MgTi2Ir2Co2Al (P-4m2), neutral cobalt on the magnesium site (Co_{Mg}), 32-atom cell
functional: DFT (r2SCAN)
density of states within about 0.4 eV of the Fermi level: 0.353 states/eV per atom
spin polarisation near the Fermi level: 45.40 %
net spin moment of the cell: 7.018 μB
largest spin moment on one atom: 2.009 μB

Hf5Ti2C3N4 (R3m), germanium-on-carbon substitution (Ge_{C}) (next to 3 Hf and 3 Ti), 16.7% Ge
functional: DFT (r2SCAN)
remark: doubtful: the average over energy may be far from the value at the Fermi level itself, and can even change the other way
density of states within about 0.4 eV of the Fermi level: 0.304 states/eV per atom

V2AlC MAX phase (P63/mmc), Sb substituting for Al, 1 in 8
functional: DFT-PBEsol
density of states within about 0.4 eV of the Fermi level: 0.570 states/eV per atom

Hf3Ti4N7 (I4mm), carbon-on-nitrogen substitution (C_{N}) (site 1 of 7), 14.3% C
functional: rev-vdW-DF2
density of states within about 0.4 eV of the Fermi level: 0.349 states/eV per atom

ordered TiPdAuIn0.5Al0.5 (P-4m2), neutral gold on the titanium site (Au_{Ti}) (8-fold site), 32-atom cell
functional: DFT-PBEsol
remark: doubtful: the average over energy may be far from the value at the Fermi level itself, and can even change the other way
density of states within about 0.4 eV of the Fermi level: 0.589 states/eV per atom

Na2LiAu3 (P63/mmc), potassium-on-sodium substitution (K_{Na}), 1 in 12
functional: r²SCAN+SOC
density of states within about 0.4 eV of the Fermi level: 0.248 states/eV per atom

AgGa2Al5 (C2/m), copper-on-silver substitution (Cu_{Ag}), 1 in 4
functional: hybrid DFT (HSE06)
density of states within about 0.4 eV of the Fermi level: 0.299 states/eV per atom

Hf5Sn3 (P63/mcm), zirconium-on-hafnium substitution (Zr_{Hf}) (8-fold site), 1 in 20
functional: DFT (r2SCAN)
density of states within about 0.4 eV of the Fermi level: 0.550 states/eV per atom

La2NbIr4Ge3 (P-4m2)
functional: DFT (r2SCAN)
density of states within about 0.4 eV of the Fermi level: 0.593 states/eV per atom

ordered Zr3In0.75Ga0.25 (P4/mmm)
functional: SOGGA11
density of states within about 0.4 eV of the Fermi level: 0.948 states/eV per atom

Zr2InGa2 (P4/mbm)
functional: vdW-DF3-opt2
density of states within about 0.4 eV of the Fermi level: 0.491 states/eV per atom

IrIn6Se2S (P1), tellurium-on-selenium substitution (Te_{Se}) (5-fold site), 1 in 6
functional: SG4
density of states within about 0.4 eV of the Fermi level: 0.218 states/eV per atom

Sc2RuAl3 (P63/mmc)
functional: r²SCAN+SOC
density of states within about 0.4 eV of the Fermi level: 0.570 states/eV per atom

Y7Pd2Se2 (Imm2), neutral Y vacancy (next to 2 Pd and 2 Se), 33-atom cell
functional: hybrid DFT (HSE06)
density of states within about 0.4 eV of the Fermi level: 0.651 states/eV per atom

Hf3Au2CuAl3 (P31m), neutral aluminum vacancy (V_{Al}), 27-atom cell
functional: DFT-PBEsol
density of states within about 0.4 eV of the Fermi level: 0.495 states/eV per atom

Mg4Pt5Al (P4/mmm), neutral Mg-on-Pt antisite (site 1 of 3), 40-atom cell
functional: BEEF-vdW
density of states within about 0.4 eV of the Fermi level: 0.250 states/eV per atom

Sr4Zn3Ga (Pmm2), neutral native gallium interstitial (Ga_{i}), 32-atom cell
functional: DFT (r2SCAN)
density of states within about 0.4 eV of the Fermi level: 0.731 states/eV per atom

RhNi3Se8 (P-3m1), neutral Ni interstitial, 36-atom cell
functional: HSE06+D3(BJ)
density of states within about 0.4 eV of the Fermi level: 0.260 states/eV per atom

ZrIrAlGa (Cmc21)
functional: DFT (r2SCAN)
density of states within about 0.4 eV of the Fermi level: 0.447 states/eV per atom
energy of mixing from ZrIrGa2 and ZrIrAl2 in the Cmcm structure: -3.003 meV/atom

Ba3Ag5 (Cmcm)
functional: DFT (r2SCAN)
density of states within about 0.4 eV of the Fermi level: 0.466 states/eV per atom

Mg3Ga13 (Amm2)
functional: r²SCAN+rVV10
remark: doubtful
density of states within about 0.4 eV of the Fermi level: 0.382 states/eV per atom

Sc2TaRh9 (P4/mmm), neutral rhodium vacancy (V_{Rh}) (site 4 of 4), 48-atom cell
functional: DFT (r2SCAN)
density of states within about 0.4 eV of the Fermi level: 0.862 states/eV per atom

VTaNbC3 (P3m1), neutral tantalum on the niobium site (Ta_{Nb}) (site 2 of 2), 48-atom cell
functional: hybrid DFT (HSE06)
remark: doubtful: the cell may not be fully relaxed
density of states within about 0.4 eV of the Fermi level: 0.323 states/eV per atom

D0c Pt3Al, tungsten-on-platinum substitution (W_{Pt}) (site 1 of 2), 1 in 24
functional: DFT-PBEsol
density of states within about 0.4 eV of the Fermi level: 0.537 states/eV per atom